Simulation summary

Crystal	Symmetry	System	Method	Remark	Shortest Si–Si bond in the dislocation core [Å]	Largest Si–Si bond distance in the core region [Å]
elemental silicon (Si)	Fd-3m	Lomer dislocation, Burgers vector 1/2⟨110⟩, line along ⟨110⟩, glide plane (001), core structure: 5/7 ring, dipole array with cores 19 Å apart	r2SCAN	not checked against measurements; the crystal between the cell's cores is strongly sheared	2.27	2.56